Computed values

Formula & Space group & System & Functional & Remark & Result \\
\hline
amorphous phase of Ru$_{48}$Si$_{12}$O$_{40}$ & - & melt-and-quench method & r²SCAN on PBEsol geometries & its elements have begun to separate, so it may depend on the cell's size; not fully relaxed; a learned potential made the glass & estimated proportion of the projected density of states (PDOS) at E$_{F}$ due to Ru 95 %; estimated proportion of the projected density of states (PDOS) at E$_{F}$ due to Si 0.0 %; estimated proportion of the projected density of states (PDOS) at E$_{F}$ due to O 5 % \\
cubic copper & Fm$\bar{3}$m, cubic & palladium atoms randomly occupying copper lattice sites, concentration of 5.8 per 100 host sites & r²SCAN on PBEsol geometries & - & approx. Cu share of PDOS(E$_{F}$) 90 %; approx. Pd share of PDOS(E$_{F}$) 10 % \\
TiSi2 & Fddd & randomly placed Ru atoms on Ti sites, 6.2 per 100 lattice sites, or 19% of the Ti sites & r²SCAN on PBEsol geometries & - & approx. Ti share of PDOS(E$_{F}$) 65 %; approx. Si share of PDOS(E$_{F}$) 17 %; approx. Ru share of PDOS(E$_{F}$) 19 % \\
CuAl2 & I4/mcm & randomly placed Si atoms on Al sites, 6.2 per 100 lattice sites, or 9% of the Al sites & r²SCAN on PBEsol geometries & - & approx. Cu share of PDOS(E$_{F}$) 54 %; approx. Al share of PDOS(E$_{F}$) 40 %; approx. Si share of PDOS(E$_{F}$) 6 % \\
amorphous phase of Ru$_{50}$Nb$_{50}$ & - & melt-and-quench method & r²SCAN on PBEsol geometries & a learned potential made the glass & estimated proportion of the projected density of states (PDOS) at E$_{F}$ due to Ru 55 %; estimated proportion of the projected density of states (PDOS) at E$_{F}$ due to Nb 46 % \\
cubic metallic rhodium & Fm$\bar{3}$m, cubic & platinum atoms randomly occupying rhodium lattice sites, concentration of 5.8 per 100 host sites & r²SCAN on PBEsol geometries & - & approx. Rh share of PDOS(E$_{F}$) 96 %; approx. Pt share of PDOS(E$_{F}$) 4 % \\
amorphous phase of Ru$_{50}$W$_{50}$ & - & melt-and-quench method & r²SCAN on PBEsol geometries & a learned potential made the glass & estimated proportion of the projected density of states (PDOS) at E$_{F}$ due to Ru 56 %; estimated proportion of the projected density of states (PDOS) at E$_{F}$ due to W 44 % \\
Ir & Fm-3m & randomly placed Ar atoms on Ir sites, 5.8 per 100 lattice sites & r²SCAN on PBEsol geometries & - & approx. Ir share of PDOS(E$_{F}$) 98 %; approx. Ar share of PDOS(E$_{F}$) 2 % \\
cubic nickel monoaluminide & Pm$\bar{3}$m, cubic & silicon atoms randomly occupying aluminum lattice sites, concentration 12% on the aluminum sublattice, 6.1 per 100 sites overall & r²SCAN on PBEsol geometries & - & approx. Ni share of PDOS(E$_{F}$) 90 %; approx. Al share of PDOS(E$_{F}$) 8 %; approx. Si share of PDOS(E$_{F}$) 2 % \\
cubic trimolybdenum silicide & Pm$\bar{3}$n, cubic & fluorine atoms randomly occupying molybdenum lattice sites, concentration 8% on the molybdenum sublattice, 6.2 per 100 sites overall & r²SCAN on PBEsol geometries & many defects may have changed form on relaxing & approx. Si share of PDOS(E$_{F}$) 2 %; approx. Mo share of PDOS(E$_{F}$) 96 %; approx. F share of PDOS(E$_{F}$) 1 % \\